DFT results

[SCAN] NiAs-type IrSn in P63/mmc: DOS within ~0.2 eV of E_F = 0.403 states/eV per atom, average electron speed at the Fermi level = 7.698 10⁵ m/s
[HISS] TiNb in I4/mmm: DOS within ~0.2 eV of E_F = 1.269 states/eV per atom
[optB88-vdW] NbW3 in P42/mmc: DOS within ~0.2 eV of E_F = 0.696 states/eV per atom
[PBEsol] L10 manganese aluminum, biaxially strained by -2.4% in the (110) plane: DOS within ~0.2 eV of E_F = 0.554 states/eV per atom, average electron speed at the Fermi level = 4.510 10⁵ m/s, spin polarization near the Fermi level = -40.23 %, maximum local spin moment = 2.215 μB, E_strain = 10.94 meV atom⁻¹, average in-plane normal stress (+ tensile, − compressive) = -5.780 GPa; vs observed: unstrained MnAl (τ, P4/mmm): ordered moment = 1.94 μB (for Mn)
[WC] ZrAu in P4/nmm: DOS within ~0.2 eV of E_F = 0.552 states/eV per atom, average electron speed at the Fermi level = 4.907 10⁵ m/s
[HSE03] CuPd2Zn in Fm-3m, #225, biaxially strained by +0.8% in the (110) plane: DOS within ~0.2 eV of E_F = 0.129 states/eV per atom, E_strain = 1.380 meV atom⁻¹, average in-plane normal stress (+ tensile, − compressive) = 1.975 GPa
[PBEsol] TiSb2 (titanium diantimonide) in P4/nmm, #129: DOS within ~0.2 eV of E_F = 0.528 states/eV per atom, ħω_p (directional average) = 3.303 eV, intraband plasma energy for polarisation parallel to the basal plane = 3.868 eV, unscreened plasma frequency along c = 1.675 eV, product of resistivity and electron mean free path, averaged over directions = 20.08 10⁻¹⁶ Ω m², ab-plane ρ × λ = 14.99 10⁻¹⁶ Ω m²
[SOGGA] Ga2Zr in P6/mmm, #191: DOS within ~0.2 eV of E_F = 0.186 states/eV per atom
[r2SCAN+D3(BJ)] AsAuS in Cm, #8 (remark: doubtful): DOS within ~0.2 eV of E_F = 0.385 states/eV per atom
[r2SCAN+rVV10] NbV2 in Fd-3m, #227: DOS within ~0.2 eV of E_F = 1.496 states/eV per atom
[SCAN] Ge3SiTi2 in Amm2, #38: DOS within ~0.2 eV of E_F = 0.804 states/eV per atom
[BLYP] ScTiPd4Al2 in P4/mmm: DOS within ~0.2 eV of E_F = 0.648 states/eV per atom
[BLYP] GaZn3Zr2 in Pmm2, #25: DOS within ~0.2 eV of E_F = 0.566 states/eV per atom
[LAK] L12 Ag3In, under uniaxial strain of +1% in the [111] direction: DOS within ~0.2 eV of E_F = 0.315 states/eV per atom, average electron speed at the Fermi level = 12.22 10⁵ m/s
[HSE06] Hf2S in P63/mmc, -1.5% biaxial strain in the (0001) plane (remark: doubtful): DOS within ~0.2 eV of E_F = 0.387 states/eV per atom
[PBEsol+D3(BJ)] In (indium) in Pm-3n, #223: DOS within ~0.2 eV of E_F = 0.440 states/eV per atom
[HSE06] Au6BSn2 in Fm-3m, on the lattice of Ni6BSn2 (remark: doubtful): DOS within ~0.2 eV of E_F = 0.286 states/eV per atom
[r2SCAN+rVV10] BaNNi2Si2 in I4/mmm, #139: DOS within ~0.2 eV of E_F = 0.419 states/eV per atom
[LDA] VSb2 (vanadium diantimonide) in I4/mcm, #140, biaxially strained by -1% in the (110) plane: DOS within ~0.2 eV of E_F = 0.812 states/eV per atom, E_strain = 2.997 meV atom⁻¹, average in-plane normal stress (+ tensile, − compressive) = -2.603 GPa
[r2SCAN+SOC] AgGe2SrZn in I-4m2, #119: DOS within ~0.2 eV of E_F = 0.210 states/eV per atom
[HSE06] Au2Sb2Sn in R-3m, #166: DOS within ~0.2 eV of E_F = 0.403 states/eV per atom
[HSE06] CGe4Si in P3m1, #156: DOS within ~0.2 eV of E_F = 0.059 states/eV per atom, modulus of rigidity (Hill average) = 62.14 GPa, Young's modulus (Voigt–Reuss–Hill average) = 152.5 GPa, c11 = 169.0 GPa, c12 = 55.61 GPa, c13 = 41.41 GPa
[rev-vdW-DF2] AlPdTa in I4mm, #107: DOS within ~0.2 eV of E_F = 0.344 states/eV per atom, average electron speed at the Fermi level = 4.708 10⁵ m/s
[r²SCAN] CaCu in Cmcm, #63: DOS within ~0.2 eV of E_F = 0.518 states/eV per atom, average electron speed at the Fermi level = 5.664 10⁵ m/s, ħω_p (directional average) = 4.969 eV, product of resistivity and electron mean free path, averaged over directions = 13.88 10⁻¹⁶ Ω m²